Calculated properties

compound  system  method  remark  result
CH3OH* dissociation to CH2OH* + H* on CO/Ru(0001) with 9.8 CO species/nm²  in-plane cell area 1.02 nm²  harmonic transition-state theory on rev-vdW-DF2  this method missed its lab check on clean surfaces' barriers; any barrier to entering the layer is left out  log10 of the reactive uptake coefficient at 300 °C, excluding site blocking by the layer -4.8
reaction Ir(hfac)(CO)2* → Ir(CO)2* + hfac* on Ir(111) precovered with 11.2 Al per nm²  1.61 nm² cell, hfac: hexafluoroacetylacetonate  harmonic transition-state theory on rev-vdW-DF2  this method missed its lab check on clean surfaces' barriers; the surface itself rearranges; the search may have missed a lower arrangement of the layer; the saddle is mainly another motion than the bond's breaking; may be too fast, as any rise to the separated fragments isn't counted; further bonds break past the saddle  log10 of the reactive sticking probability at 300 °C 0.0
reaction MoCp2Cl2* → MoCp2Cl* + Cl* on Mo(110) precovered with 11.4 O per nm²  in-plane cell area 1.75 nm²  harmonic transition-state theory on optB88-vdW//rev-vdW-DF2  the same calculation in rev-vdW-DF2 missed its lab check on clean surfaces' barriers; the layer has a lower arrangement that the search missed; the barrier may be far too high, as the path may not begin at the reactant's lowest pose; the layer rearranges into a higher form than its reference, and a lower one may exist; any barrier to entering the layer is left out; no saddle was found on the path; may be too fast, as any rise to the separated fragments isn't counted  log10 of the reactive uptake coefficient at 300 °C, excluding site blocking by the layer 0.0
the reaction RhCl3* → RhCl2* + Cl* on Rh(111) precovered with 23.8 B per nm²  1.01 nm² cell  harmonic transition-state theory on r2SCAN+rVV10//rev-vdW-DF2  the same calculation in rev-vdW-DF2 missed its lab check on clean surfaces' barriers; the layer has a lower arrangement that the search missed; the saddle has no imaginary mode on a rigid slab; the surface itself rearranges; counts from the reactant's rearranged layer; the saddle is mainly another motion than the bond's breaking; the slab's lower magnetic state isn't used; may be too fast, as any rise to the separated fragments isn't counted  log10 of the reactive sticking probability at 300 °C 0.0